DFT results

Calculations on a S self-interstitial (S_i) in tetragonal Cu3AsS4 (optimal growth conditions for forming the defect) with r2SCAN with HSE06 band edges (remark: further charges may be stable) yield an energy of defect formation with the Fermi level at the gap centre of 2.19 eV. With r2SCAN meta-GGA, we obtain for the (100) face of TiMoN2 (P4/mmm, no. 123) (top layer a half-occupied layer of MoN, then TiN) a local moment on the molybdenum atoms nearest the surface of 0.00 μ_B.